Computed values

Formula & Symmetry & System & measured & Method & Remark & Result \\
\hline
La2RbTlO4 & P-6m2, no. 187 & - & - & PBEsol & - & density 6.913 g cm⁻³; mean nearest-neighbour distance 2.560 Å; length of lattice vector a 3.705 Å; c-axis lattice parameter 12.76 Å; avg. NN distance at the Tl site (6 neighbors) 2.931 Å \\
C$_{6}$Cl$_{8}$O$_{4}$ & P$\bar{1}$, no. 2 & - & - & SevenNet-0+D3(BJ) (machine-learned potential) & doubtful: it relaxed to a cell whose proportions differ from the given one's by over 8% & atomic volume 20 Å³ per atom \\
In3GaPAs3 & Cm & +1% biaxial strain in the (001) plane & - & PBEsol & - & strain-induced change in total energy 1.393 meV atom⁻¹; average of the two in-plane principal stresses (tension taken as positive) 0.970 GPa \\
Ti$_{6}$Al$_{2}$O & Fm$\bar{3}$m, no. 225 & - & - & r²SCAN & - & atomic volume 15 Å³ per atom \\
Ca$_{3}$W$_{2}$O$_{7}$ & I4/mmm, no. 139 & - & - & HSE06 & - & density of states within about 0.4 eV of the Fermi energy 0.279 states/eV per atom \\
Li$_{3}$TaSe$_{4}$ & I$\bar{4}$2m, no. 121 & - & - & LDA & - & atomic volume 24 Å³ per atom \\
YNiSn$_{2}$ & Cmcm, no. 63 & on the lattice of YNiGe2 & - & SG4 & - & density of states within about 0.2 eV of the Fermi energy 0.368 states/eV per atom \\
YCuTe$_{2}$ & C2/m, no. 12 & - & - & PBEsol & - & atomic volume 26 Å³ per atom \\
TaMn$_{2}$B & Cmcm, no. 63 & - & - & r²SCAN & - & Debye temperature Θ$_{D}$ from the average sound velocity 607.0 K \\
TiMn$_{2}$B$_{4}$ & Immm, no. 71 & - & - & PET-OMat-S (machine-learned potential) & - & ΔH$_{f}$ -0.7 eV per atom \\
CaAsP2 & P-1 & - & - & PET-OMAD-S (machine-learned potential) & - & atomic volume 21 Å³ per atom \\
PdFeCo$_{6}$ & Cmmm, no. 65 & - & - & r²SCAN & - & aggregate compressional wave velocity V$_{P}$ 5.607 km/s; isotropic aggregate V$_{S}$ 2.732 km/s; Debye temperature Θ$_{D}$ from the average sound velocity 404.1 K \\
PbHgSe$_{2}$ & Pnma, no. 62 & - & - & SCAN & doubtful: it includes the strain energy of another functional's geometry & ΔH$_{f}$ -0.3 eV per atom \\
NiPd$_{5}$Si$_{3}$ & I$\bar{4}$m2, no. 119 & -1% uniaxial strain along [100] & - & HSE06 & - & calculated energy band gap 0.0 eV \\
Ru$_{2}$CoPt$_{4}$Cu & P4/mmm, no. 123 & -1.5% biaxial strain in the (001) plane, other dimensions held & - & HSE06 & - & density of states within about 0.2 eV of the Fermi energy 0.533 states/eV per atom; DOS spin polarization near E$_{F}$ 1.73 %; largest single-site spin moment (m$_{max}$) 2.389 Bohr magnetons \\
AgLi2IrH6 & P-3m1 & - & - & r²SCAN & - & ΔH$_{f}$ -0.3 eV per atom \\
OsTlBr$_{6}$ & R$\bar{3}$m, no. 166 & +1.5% uniaxial strain along [11-20], other dimensions held & - & HSE06 & - & calculated energy band gap 1.5 eV \\
Co$_{5}$Al & P4/mmm, no. 123 & - & - & PBEsol+SOC & - & magnetization M 1.2 μB per atom \\
Co & Fm-3m & - & bulk modulus = 187 GPa (fcc) & MEAM (force field) & - & compression modulus 195 GPa \\
HfCoGa$_{2}$ & Cmcm, no. 63 & -1% biaxial strain in the (100) plane & - & N12 & - & calculated energy band gap 0.0 eV \\
Fe$_{4}$Ni$_{3}$Mn & Pmmm, no. 47 & - & - & PET-OMat-S (machine-learned potential) & without LO-TO splitting & highest optical phonon frequency at Γ 283 cm^-1 \\
V$_{2}$Sn$_{2}$S$_{7}$Se & P3m1, no. 156 & at 1 GPa & - & HSE06 & - & calculated energy band gap 0.0 eV \\
HfSiO4 & I41/amd & - & a = 6.569, c = 5.967 Å (zircon), density = 7 g/cm³ (tetragonal, 298 K) & HSE06 & - & length of lattice vector a 6.560 Å; c-axis lattice parameter 5.947 Å; density 7.024 g cm⁻³; mean nearest-neighbour distance 1.703 Å; smallest first-neighbour distance of hafnium 2.109 Å; maximum first-shell bond length around hafnium 2.249 Å \\
MAX-phase Ta$_{2}$GaC & - & at 4 GPa & - & r²SCAN & - & atomic volume 14 Å³ per atom \\